According to r²SCAN+D3(BJ), Pt3Se4Te2 (P3m1) (+0.8% uniaxial strain along [11-20]) has a lowest optical phonon frequency at Γ (imaginary shown as negative) of 30.53 1/cm.
At the r²SCAN+D3(BJ) level, Bi3SbSe2Te4 (R3m) (uniaxial [1-100] strain of +0.75%) shows a lowest optical phonon frequency at Γ (imaginary shown as negative) of 15.98 1/cm.
At the HISS level, NiB (Cmcm) (-4.5% uniaxial strain along [010], other dimensions held) shows a lowest optical phonon frequency at Γ (imaginary shown as negative) of 231.1 1/cm.
At the PET-MAD-S 1.6 (machine-learned potential) level, BPd2 (Pnnm) ((100) biaxial strain, ε∥ = -3.6%, ε⊥ = 0) shows a lowest optical phonon frequency at Γ (imaginary shown as negative) of 105.1 1/cm.
At the PBEsol level, SnSiGe2 (Pm) shows a lowest optical phonon frequency at Γ (imaginary shown as negative) of 42.63 1/cm.
At the HSE06 level, Heusler Co2FeGe (uniaxial [110] strain of +2.4%) shows a lowest optical phonon frequency at Γ (imaginary shown as negative) of 184.9 1/cm.
According to PBEsol, Nb3Ti (P4/nmm) has a lowest optical phonon frequency at Γ (imaginary shown as negative) of 27.96 1/cm.
At the r²SCAN+D3(BJ) level, BiCl2SbTe2 (Pm) shows a lowest optical phonon frequency at Γ (imaginary shown as negative) of 48.29 1/cm.
According to PET-OMat-S (machine-learned potential), Ga3GdO6 (R3) (uniaxial [0001] strain of -2.4%) has a lowest optical phonon frequency at Γ (imaginary shown as negative) of 121.3 1/cm.
According to r²SCAN, Cu4Hg (I4/m) (uniaxial [110] strain of -1%) has a lowest optical phonon frequency at Γ (imaginary shown as negative) of 103.4 1/cm.
At the PBEsol level, BaNbO9Sn2Sr2 (P3m1) shows a lowest optical phonon frequency at Γ (imaginary shown as negative) of -135.4 1/cm.
According to PBEsol, L12-ordered CoPt3 (-3% (001) biaxial strain) has a lowest optical phonon frequency at Γ (imaginary shown as negative) of 108.8 1/cm.
According to HSE06, Au4BaPt (Cmmm) has a lowest optical phonon frequency at Γ (imaginary shown as negative) of 43.93 1/cm.
At the PET-OMat-S (machine-learned potential) level, Ir3VY2 (R-3m) shows a lowest optical phonon frequency at Γ (imaginary shown as negative) of 77.45 1/cm.
According to PBEsol, Cd4SSe2Te3Zn2 (P1) ((100) biaxial strain, ε∥ = +2%, ε⊥ = 0) has a lowest optical phonon frequency at Γ (imaginary shown as negative) of 36.43 1/cm.
At the PBEsol level, BeSe4Zn3 (Pm) shows a lowest optical phonon frequency at Γ (imaginary shown as negative) of 54.16 1/cm, an average high-frequency dielectric constant of 6.925 and a directionally averaged long-wavelength refractive index of 2.632.
According to SevenNet-0 (machine-learned potential), In4AlP3Sb2 (Imm2) (at 2 GPa) has a lowest optical phonon frequency at Γ (imaginary shown as negative) of 32.63 1/cm.
According to MACE-MPA-0 (machine-learned potential), Sc5C3N (P63mc) has a lowest optical phonon frequency at Γ (imaginary shown as negative) of 60.95 1/cm.
At the PBEsol level, MgSSeZn (P6_3mc) shows a lowest optical phonon frequency at Γ (imaginary shown as negative) of 38.02 1/cm, an isotropic average of the lattice thermal conductivity tensor at 300 K of 12.33 W/mK, a lattice thermal conductivity perpendicular to the c axis at 300 K of 14.15 W/mK, a lattice thermal conductivity in the c direction at 300 K of 8.692 W/mK and an average lattice thermal conductivity of the isotopically pure crystal at 300 K of 12.83 W/mK.
According to MACE-MPA-0 (machine-learned potential), CaCu4Sb2 (R-3m) has a lowest optical phonon frequency at Γ (imaginary shown as negative) of 31.65 1/cm.
At the PBEsol level, Ba4O3 (P-43m) (+3.6% (111) biaxial strain) shows a lowest optical phonon frequency at Γ (imaginary shown as negative) of 75.88 1/cm.
At the PBEsol level, Nb7Ge (Pm-3) shows a lowest optical phonon frequency at Γ (imaginary shown as negative) of 122.7 1/cm.
At the PBEsol level, MgZrIrGa (F-43m) shows a lowest optical phonon frequency at Γ (imaginary shown as negative) of 137.3 1/cm and an extraordinary minus ordinary refractive index of 0.000.
At the PET-OMAD-S (machine-learned potential) level, BaCdGa (P6_3/mmc) shows a lowest optical phonon frequency at Γ (imaginary shown as negative) of 37.22 1/cm.
At the SevenNet-l3i5 (machine-learned potential) level, Al2InO6Sc (P-3m1) shows a lowest optical phonon frequency at Γ (imaginary shown as negative) of 108.4 1/cm.
At the PET-OMat-S (machine-learned potential) level, beta-Sn (I4_1/amd) (uniaxial [100] strain of -1.2%) shows a lowest optical phonon frequency at Γ (imaginary shown as negative) of 58.30 1/cm.
At the PBEsol level, NiPd4 (I4/mmm) (uniaxial [110] strain of -1%) shows a lowest optical phonon frequency at Γ (imaginary shown as negative) of 90.17 1/cm.
According to SevenNet-l3i5 (machine-learned potential), Co3Si (Pm-3m) (+1.5% biaxial strain in the (111) plane, other dimensions held) has a lowest optical phonon frequency at Γ (imaginary shown as negative) of 147.4 1/cm.
At the PBEsol level, wurtzite-stannite Cu2S4SiZn ((001) biaxial strain, ε∥ = +1.5%, ε⊥ = 0) shows a lowest optical phonon frequency at Γ (imaginary shown as negative) of 64.62 1/cm.
At the MACE-MPA-0 (machine-learned potential) level, Al2CuSeTe3 (P1) shows a lowest optical phonon frequency at Γ (imaginary shown as negative) of 54.64 1/cm.
At the rVV10 level, In5N4 (R-3m) shows a lowest optical phonon frequency at Γ (imaginary shown as negative) of 41.83 1/cm.
At the rev-vdW-DF2 level, Sn2Pb2STe2Se (Pm) shows a lowest optical phonon frequency at Γ (imaginary shown as negative) of 16.58 1/cm.